Simulation summary

ωB97M-V without VV10//ωB97X-D3(BJ) gives gaseous TaOCl3 (name: trichlorooxotantalum) a dipole moment of 1.61 D.

scalar-relativistic r2SCAN predicts that the isolated neutral P–Hf diatomic system (positive sign corresponds to δ+ on Hf, lowest electronic state obtained) has a dipole moment (1.2 Å apart) of 1.93 D, a dipole moment (1.3 Å apart) of -0.53 D, a dipole moment (1.4 Å apart) of -0.10 D, a dipole moment (1.5 Å apart) of 0.60 D, a dipole moment (1.6 Å apart) of 1.43 D and a dipole moment (1.8 Å apart) of 3.43 D.

PBE0-D3(BJ) predicts that gaseous Mo(C6H6)2 has a dipole moment of 0.00 D, a HOMO energy of -4.10 eV, a theoretical HOMO-LUMO gap of 3.51 eV, a zero-point energy of 535.8 kJ/mol, a standard entropy at 298 K of 389 J/(mol K) and a harmonic wavenumber of the strongest infrared band of 3204 cm-1.

PBE0-D3(BJ) gives gaseous MoOBr4 a dipole moment of 0.30 D, a HOMO energy of -7.97 eV, a theoretical HOMO-LUMO gap of 2.43 eV, a zero-point energy of 18.4 kJ/mol, a standard entropy at 298 K of 423 J/(mol K) and a harmonic wavenumber of the strongest infrared band of 306 cm-1.

ωB97M-V without VV10//ωB97X-D3(BJ) gives gaseous FeCl(CO) (name: carbonylchloroiron) a dipole moment of 3.39 D.

ωB97M-V without VV10//ωB97X-D3(BJ) predicts that gaseous Sn(SH) (name: (sulfanyl)tin) has a dipole moment of 1.54 D.

ωB97M-V without VV10//ωB97X-D3(BJ) gives gaseous [MgF2]2 (name: magnesium difluoride dimer) a dipole moment of 0.01 D.

ωB97M-V without VV10//ωB97X-D3(BJ) predicts that gaseous GaI (name: gallium monoiodide) has a dipole moment of 2.59 D.